Computed values

Formula, Symmetry, Theory, Remark, Highest zone-center phonon [cm⁻¹]
CoPt2Ni, P4/mmm, DFT-PBEsol, without LO-TO splitting, 242
monoclinic AlPO4, P21, MACE-MPA-0 (machine-learned potential), without LO-TO splitting, 1226
TiVGe, Pmmn, DFT-PBEsol, without LO-TO splitting, 326
Mo4GeSn3, P-6m2, MACE-MPA-0 (machine-learned potential), doubtful: it relaxed to a cell whose proportions differ from the given one's by over 8%; without LO-TO splitting, 178